Simulation summary

## 4H-SiC, Ti substitutional on Si neighboring antisite Si on the C sublattice, 4H polytype, charge +3, spin 1/2, on the quasi-cubic site of C and the quasi-cubic site of Si, about Cs symmetry, nucleus: Ti with 2 Si at 2.25 to 2.29 Å and 4 C at 2.33 to 2.63 Å, part of the defect and with the most spin
DD-PBE0 on HSE06 geometries results
remark: the ground state is unsure
integrated spin magnetization in the atom's Voronoi volume: 0.570 electrons

## orthorhombic HfO2 (Pca21, No. 29), Ti substitutional on Hf neighboring a Si substitutional on Hf, charge +1, spin 1/2, about C1 symmetry, nucleus: Hf with 7 O at 2.00 to 2.47 Å, 2.47 Å from the atom with the most spin
PBEsol on HSE06 geometries results
remark: a lower, rearranged state exists; the electron may be partly the host's own
integrated spin magnetization in the atom's Voronoi volume: -0.004 electrons

## hexagonal La2O3 (P-3m1, No. 164), Si substitutional on La neighboring a F substitutional on O, charge +1, spin 1/2, on the O site with 6 La at a mean 2.73 Å, about C1 symmetry, nucleus: Si with 4 O at 1.65 to 1.68 Å, part of the defect, 3.97 Å from the atom with the most spin
r2SCAN on HSE06 geometries results
remark: this charge is never the stable one; the cell is far too small for this state
integrated spin magnetization in the atom's Voronoi volume: 0.003 electrons

## ordered Hf0.5Zr0.5O2 (Pc, No. 7), N substitutional on O neighboring a F substitutional on O, polar orthorhombic phase, Hf and Zr in alternate (001) planes, charge +1, spin 1/2, on the O site with 1 Hf and 2 Zr at a mean 2.11 Å and the O site with 2 Hf and 1 Zr at a mean 2.11 Å, about C1 symmetry, nucleus: Hf with 5 O at 2.04 to 2.20 Å, 1 N at 2.17 Å and 1 F at 2.31 Å, 2.17 Å from the atom with the most spin
DFT-HSE06 results
remark: this charge is never the stable one
integrated spin magnetization in the atom's Voronoi volume: -0.007 electrons
spin-up minus spin-down s occupation in the atom's PAW sphere: -0.001 electrons
d-projected spin magnetization within the atom's PAW sphere: -0.010 electrons

## zinc-blende GaAs, interstitial Ir atom, charge +2, spin 1/2, about Cs symmetry, nucleus: Ga with 1 Ir at 2.43 Å, 3 As at 2.66 to 2.74 Å and 3 Ga at 2.67 to 2.70 Å, part of the defect, 2.43 Å from the atom with the most spin
PBEsol on HSE06 geometries results
integrated spin magnetization in the atom's Voronoi volume: 0.005 electrons